Q: What does LDA give for a 2D sheet of 1T-TiSe2 (2 monolayers)?
A: The density of states within about 0.2 eV of the Fermi level is 0.305 states/eV per atom.

Task: estimate the PBEsol result for the (110) face of B2 ZrRu (Pm-3m) (4.6-Å-thick slab).
Answer: density of states within about 0.2 eV of the Fermi level 0.690 states/eV per atom

Task: estimate the PBEsol result for the (100) face of MnP-type PtGe (11.5-Å-thick slab).
Answer: density of states within about 0.2 eV of the Fermi level 0.329 states/eV per atom

Q: What does PBE give for a (100) slab of Sn (thickness t ≈ 12 Å) (remark: doubtful: the k-mesh, or the interpolation on it, may be too coarse)?
A: The density of states within about 0.2 eV of the Fermi level is 0.454 states/eV per atom.